Compound & Symmetry & Case & Functional & Remark & Result \\
\hline
Zr$_{2}$Zn$_{3}$Al$_{3}$ & Pmmm, orthorhombic & Sc at the Zr position, 1 out of 8 & GGA-PBEsol & - & DOS within ~0.4 eV of E$_{F}$ 0.297 states/eV per atom \\
Mg$_{2}$Cd$_{3}$AgCu$_{2}$ & C222, orthorhombic & - & GGA-PBEsol & - & DOS within ~0.4 eV of E$_{F}$ 0.260 states/eV per atom \\
ordered Ta$_{2.5}$Nb$_{1.5}$Si$_{3}$ & Amm2, orthorhombic & - & r2SCAN meta-GGA & - & DOS within ~0.4 eV of E$_{F}$ 0.504 states/eV per atom; mixing energy relative to Nb$_{4}$Si$_{3}$ and Ta$_{4}$Si$_{3}$ in the I4/mmm structure 0.784 meV per atom \\
ordered Hf$_{0.75}$Zr$_{0.25}$InN$_{2}$ & I4mm, tetragonal & - & BEEF-vdW & - & DOS within ~0.4 eV of E$_{F}$ 0.186 states/eV per atom \\
HfZr$_{2}$TaSe$_{8}$ & P2/m, monoclinic & - & vdW-DF3-opt2 & - & DOS within ~0.4 eV of E$_{F}$ 0.313 states/eV per atom \\
V$_{2}$MoAl & P4$_{2}$/mmc, tetragonal & Re at the Mo position, 1 out of 8 & BEEF-vdW & - & DOS within ~0.4 eV of E$_{F}$ 1.160 states/eV per atom \\
americium antimonide & R$\bar{3}$m, rhombohedral & La at the Am position, 1 out of 14 & rVV10 & - & DOS within ~0.4 eV of E$_{F}$ 2.079 states/eV per atom; spin polarisation near the Fermi level 6.45 %; total spin magnetic moment of the cell 6.238 μ_B; maximum spin magnetic moment on a single atom 6.238 μ_B \\
Ba$_{3}$Fe$_{2}$SnO$_{9}$ & P4/mmm, tetragonal & neutral O-site vacancy (site 4 of 4), 30-atom host supercell & r2SCAN meta-GGA & doubtful: the average over energy may be far from the value at the Fermi level itself, and can even change the other way & DOS within ~0.4 eV of E$_{F}$ 0.044 states/eV per atom; spin polarisation near the Fermi level 19.69 % \\
Ca$_{2}$Ni$_{12}$P$_{7}$ & P$\bar{6}$, hexagonal & - & rVV10 & - & DOS within ~0.4 eV of E$_{F}$ 0.556 states/eV per atom \\
YCuSi & P6$_{3}$/mmc, hexagonal & - & GGA-PBEsol & - & DOS within ~0.4 eV of E$_{F}$ 0.451 states/eV per atom \\
Sc$_{2}$Pt$_{4}$AlSi & Amm2, orthorhombic & Ag at the Pt position (next to 2 Al, 4 Pt, 4 Sc and 1 Si), 1 out of 24 & HSE06 hybrid DFT & - & DOS within ~0.4 eV of E$_{F}$ 0.230 states/eV per atom \\
PtNi$_{5}$GeSi$_{5}$ & Pm, monoclinic & neutral Pt on the Ni site (next to 1 Ge and 5 Si), 24-atom host supercell & r²SCAN+rVV10 & - & DOS within ~0.4 eV of E$_{F}$ 0.248 states/eV per atom \\